compound; space group; system; method; remark; result
RbLi(BH4)2; No. 36; p-type conduction; r²SCAN + SOC; The holes are so heavy that they may hop rather than move in bands, which the calculation assumes; "S (600 K, doping 1e+18 cm⁻³) 878 μV K⁻¹; S (600 K, doping 1e+19 cm⁻³) 679 μV K⁻¹; S (600 K, doping 1e+20 cm⁻³) 481 μV K⁻¹; S (600 K, doping 1e+21 cm⁻³) 281 μV K⁻¹"
Sr2Al2SiO7; No. 4; CB electrons; HSE06 + SOC; -; "S (600 K, doping 1e+18 cm⁻³) -476 μV K⁻¹; S (600 K, doping 1e+19 cm⁻³) -281 μV K⁻¹; S (600 K, doping 1e+20 cm⁻³) -112 μV K⁻¹"
ZnGaAlTe3Se; No. 1; p-type conduction; HSE06 + SOC; -; "S (600 K, doping 1e+18 cm⁻³) 550 μV K⁻¹; S (600 K, doping 1e+19 cm⁻³) 356 μV K⁻¹; S (600 K, doping 1e+20 cm⁻³) 193 μV K⁻¹; S (600 K, doping 1e+21 cm⁻³) 87 μV K⁻¹"
LiGeNbO5; Pnma; holes; HSE06 + SOC; -; "S (600 K, doping 1e+18 cm⁻³) 754 μV K⁻¹; S (600 K, doping 1e+19 cm⁻³) 556 μV K⁻¹; S (600 K, doping 1e+20 cm⁻³) 358 μV K⁻¹; S (600 K, doping 1e+21 cm⁻³) 163 μV K⁻¹"
pyrite-type platinum diantimonide; -; CB electrons; r²SCAN + SOC; The undoped crystal's own electrons and holes change the coefficient by 10 μV/K or more up to 10¹⁹ per cm³ at 300 K, up to 10²⁰ at 600 K and up to 10²⁰ at 900 K, and the second set's often at heavier doping and lower temperature too. Those values, of which some even have their sign reversed, hang on the gap, and on giving electrons and holes the same relaxation time. HSE06 gives these bands a gap of 0.11 eV; "S (600 K, doping 1e+18 cm⁻³) 61 μV K⁻¹; S (600 K, doping 1e+19 cm⁻³) 42 μV K⁻¹; S (600 K, doping 1e+20 cm⁻³) -97 μV K⁻¹; S (600 K, doping 1e+21 cm⁻³) -79 μV K⁻¹"
La2HfN2Se2; I4/mmm; holes; HSE06 + SOC; -; "S (600 K, doping 1e+18 cm⁻³) 507 μV K⁻¹; S (600 K, doping 1e+19 cm⁻³) 314 μV K⁻¹; S (600 K, doping 1e+20 cm⁻³) 154 μV K⁻¹; S (600 K, doping 1e+21 cm⁻³) 49 μV K⁻¹"
TmBi2O4Cl; P4/mmm; holes; r²SCAN + SOC; -; "S (600 K, doping 1e+18 cm⁻³) 692 μV K⁻¹; S (600 K, doping 1e+19 cm⁻³) 495 μV K⁻¹; S (600 K, doping 1e+20 cm⁻³) 302 μV K⁻¹; S (600 K, doping 1e+21 cm⁻³) 144 μV K⁻¹"
Sr3Mo2N6; Imm2; electrons; HSE06 + SOC; -; "S (600 K, doping 1e+18 cm⁻³) -594 μV K⁻¹; S (600 K, doping 1e+19 cm⁻³) -396 μV K⁻¹; S (600 K, doping 1e+20 cm⁻³) -205 μV K⁻¹; S (600 K, doping 1e+21 cm⁻³) -65 μV K⁻¹"
Ba2SrTe3; No. 164; CB electrons; r²SCAN + SOC; -; "S (600 K, doping 1e+18 cm⁻³) -578 μV K⁻¹; S (600 K, doping 1e+19 cm⁻³) -381 μV K⁻¹; S (600 K, doping 1e+20 cm⁻³) -192 μV K⁻¹; S (600 K, doping 1e+21 cm⁻³) -55 μV K⁻¹"
CuRhS2; No. 166; CB electrons; r²SCAN + SOC; The undoped crystal's own electrons and holes change the coefficient by 10 μV/K or more up to 10¹⁹ per cm³ at 900 K, and the second set's often at heavier doping and lower temperature too. Those values hang on the gap, and on giving electrons and holes the same relaxation time. r2SCAN usually makes a gap too narrow. HSE06 gives these bands a gap of 1.65 eV; "S (600 K, doping 1e+18 cm⁻³) -612 μV K⁻¹; S (600 K, doping 1e+19 cm⁻³) -417 μV K⁻¹; S (600 K, doping 1e+20 cm⁻³) -227 μV K⁻¹; S (600 K, doping 1e+21 cm⁻³) -88 μV K⁻¹"
Sr3MoO6; No. 12; p-type conduction; HSE06 + SOC; -; "S (600 K, doping 1e+18 cm⁻³) 800 μV K⁻¹; S (600 K, doping 1e+19 cm⁻³) 601 μV K⁻¹; S (600 K, doping 1e+20 cm⁻³) 406 μV K⁻¹; S (600 K, doping 1e+21 cm⁻³) 225 μV K⁻¹"
hafnium oxyphosphate (Hf2O(PO4)2); No. 64; CB electrons; r²SCAN + SOC; -; "S (600 K, doping 1e+18 cm⁻³) -744 μV K⁻¹; S (600 K, doping 1e+19 cm⁻³) -545 μV K⁻¹; S (600 K, doping 1e+20 cm⁻³) -347 μV K⁻¹; S (600 K, doping 1e+21 cm⁻³) -147 μV K⁻¹"
KAlP4O12; C2/m; electrons; HSE06 + SOC; -; "S (600 K, doping 1e+18 cm⁻³) -507 μV K⁻¹; S (600 K, doping 1e+19 cm⁻³) -311 μV K⁻¹; S (600 K, doping 1e+20 cm⁻³) -135 μV K⁻¹"
MgZnTe2; No. 31; p-type conduction; r²SCAN + SOC; -; "S (600 K, doping 1e+18 cm⁻³) 595 μV K⁻¹; S (600 K, doping 1e+19 cm⁻³) 398 μV K⁻¹; S (600 K, doping 1e+20 cm⁻³) 210 μV K⁻¹; S (600 K, doping 1e+21 cm⁻³) 67 μV K⁻¹"
Cu2InGaTe4; No. 121; p-type conduction; HSE06 + SOC; -; "S (600 K, doping 1e+18 cm⁻³) 516 μV K⁻¹; S (600 K, doping 1e+19 cm⁻³) 330 μV K⁻¹; S (600 K, doping 1e+20 cm⁻³) 155 μV K⁻¹; S (600 K, doping 1e+21 cm⁻³) 56 μV K⁻¹"
WC-type molybdenum monocarbide; -; CB electrons; HSE06 + SOC; -; "S (600 K, doping 1e+18 cm⁻³) 13 μV K⁻¹; S (600 K, doping 1e+19 cm⁻³) 13 μV K⁻¹; S (600 K, doping 1e+20 cm⁻³) 13 μV K⁻¹; S (600 K, doping 1e+21 cm⁻³) 12 μV K⁻¹"